First-principles data

PBE run on HfZr2CN2 (P3m1, #156), neutral Hf on the Zr site (next to 6 N), 24 atoms per supercell, pure elements as reference finished: defect formation energy = 0.0 eV
LAK run on Ni3Fe (I4/mmm, #139), neutral Ni vacancy (site 1 of 2), 32-atom supercell, Ni-rich conditions (remark: doubtful: it includes the strain energy of another functional's geometry) finished: defect formation energy = 1.2 eV
PBE run on L12 Pd3Sn, neutral Sn vacancy, 32-atom supercell, Sn-rich conditions finished: defect formation energy = 3.4 eV
PBE run on In4Ga3AlN8 (P-4), neutral N vacancy (next to 1 Ga and 3 In), 32-atom cell, from the pure elements finished: defect formation energy = 1.6 eV